DFT results

Calculations on an In atom (bonded to 4 P at 2.55 to 2.56 Å; 6.7 Å into the InP from the interface) in a stack of fully strained In₀.₅Ga₀.₅As epilayer on InP(001) with HSE06 hybrid DFT (remark: one small model of the interface; the alloy is an ordered stand-in) yield an IAO-derived net atomic charge q(In) in the ground state of 0.32 e.
With PBE0-D3(BJ)//ωB97X-D3(BJ), we obtain for gaseous MoMe(CO) (name: carbonyl(methyl)molybdenum) (remark: not checked against measurements; a ground state's spin is unsure) an electron affinity E(optimized neutral) − E(optimized anion) of 0.94 eV and a first VDE of the corresponding monoanion of 1.24 eV.
With transition-state theory on r2SCAN+rVV10, we obtain for the etch step (*O)3Si(OH) + FNO(g) → (*O)3SiF + OH(NO)(g) (FNO replacing OH) on amorphous SiO2 with 4.1 OH per nm² (at a site where one Si atom starts bonded to O at 1.59, O at 1.61, O at 1.64, O at 1.65 Å, 1.45 nm² cell) (remark: this method missed its lab check on barriers; a lower path may exist; one patch of a glass that a learned potential made; one site of one small amorphous model; the saddle may be that of another motion; the surface is metastable, as it has a lower form) a log10 of the rate per empty site in s⁻¹ for gas-phase reactant at 1 Torr crossing the barrier at 25 °C of -2.3, a log10 of the rate per empty site in s⁻¹ for gas-phase reactant at 1 Torr crossing the barrier at 250 °C of -1.1, a log10 of the rate per empty site in s⁻¹ for gas-phase reactant at 1 Torr crossing the barrier at 600 °C of -0.4, a log10 of the rate constant (s⁻¹) from the adsorbed state at 25 °C of 0.1, a log10 of the rate constant (s⁻¹) from the adsorbed state at 250 °C of 4.9 and a log10 of the rate constant (s⁻¹) from the adsorbed state at 600 °C of 7.5.
Calculations on the neutral complex [SnCl₃(OH)(H₂O)₂] in water (octahedral, spin multiplicity 1) with B3LYP-D4/C-PCM with no outer waters yield a length of the O–H bond to the most positive H atom of 0.974 Å, a vibrational ZPE of 172.1 kJ mol⁻¹ and a CN_Sn of 6.
Calculations on the etch step F2(g) → F (on a further Ge and a further Si) + F (on a further Si), with the surface's Ge-Si parted (the first reaction of F2 near the Si-Ge back bond of (*Ge)SiF3; once the site has reacted with 2 F2; Ge in place of three of the site's Si neighbours) on dimer-reconstructed Si(100)-(2×1) surface with each dimer atom capped by one F (1.18 nm² surface cell) with r2SCAN+rVV10 (remark: the saddle may be that of another motion) yield a F···F separation in the transition state, a bond that is broken of 1.41 Å and a lower bound on the imaginary frequency of the transition state of 52 cm⁻¹.
Calculations on wurtzite Al0.75Sc0.25N with In on 12.5% of the cation sites (stress-free, one quasi-random Al30Sc12In6N48 cell, single domain) with DFT (PBEsol) (remark: not checked against measurements) yield an e33 of 2.07 C/m2, an e31 of -0.69 C/m2, an e15 of -0.32 C/m2 and a thin-film piezoelectric stress constant e31,f (clamped) of -1.81 C/m2.
Calculations on the GeH(GeH₃)F-GeH₃ + H₂O₂ reaction in water (Ge–Ge bond oxidation, Ge cluster model) (concerted oxidation pathway, an alternative to the lowest one located, 3 additional explicit waters, etchant concentration 1 mol/L) with ωB97M-V/C-PCM//B3LYP-D4 (remark: this method missed its lab check; ωB97M-V's barriers for Ge and SiGe are far above those from measured etch rates) yield a Gibbs free energy barrier at 25 °C (largest rise from the reactants or any preceding minimum) of 137.3 kJ mol⁻¹.
Calculations on Al(CH3CH(CH2)CH3)2Cp adsorbed on Al-terminated RuAl(100) with rev-vdW-DF2 yield a ΔZPVE on adsorption of -0.07 eV, a q_Bader(ads) of -1.77 e, a work-function difference between the surface with and without the adsorbate, one adsorbate per 1.61 nm² of 0.00 eV and a highest harmonic vibrational frequency of the adsorbate of 3081 cm⁻¹.
With RPBE//rev-vdW-DF2, we obtain for SiH₂I₂* → SiH₂I* + I* on Ru/Si-terminated RuSi(110) with the CsCl structure (remark: it probably has a faster way to split; only an estimate, as no saddle converged) an intrinsic activation energy of the surface step, from the adsorbed reactant of 0.22 eV and an apparent activation energy relative to the gas-phase reactant of -0.58 eV.
With scalar-relativistic r2SCAN, we obtain for a two-atom system of uncharged Ti and Ir in free space (lowest-energy state found, zero impact parameter, as a function of c.m. collision energy) (remark: not checked against measurements) a closest-approach distance at 300 eV of 0.846 Å, a closest-approach distance at 1000 eV of 0.632 Å and a closest-approach distance at 3000 eV of 0.452 Å.
With harmonic transition-state theory on rev-vdW-DF2, we obtain for CH₃C(CH)CH(ads) → CH₃CCH(ads) + CH(ads) on Mo₃Si(110) with Si termination (remark: this method missed its lab check on barriers) a log10 of the rate constant of the forward reaction in s⁻¹ at 200 °C of 1.6, a log10 of the rate constant of the forward reaction in s⁻¹ at 300 °C of 3.5, a log10 of the rate constant of the forward reaction in s⁻¹ at 400 °C of 4.8 and a 300 °C reverse rate constant per site at unit coverages, log10(k/s⁻¹) of 9.1.
Calculations on Mg-substituted wurtzite ZnO (66.7% cation-site substitution) ((0001) film, +2% biaxial strain, one Mg₃₂Zn₁₆O₄₈ SQS) with DFT-LDA (remark: the same calculation in r2SCAN+rVV10 missed its lab check) yield an ε∞ perpendicular to c of 3.43 and an optical dielectric constant along the c-axis of 3.54.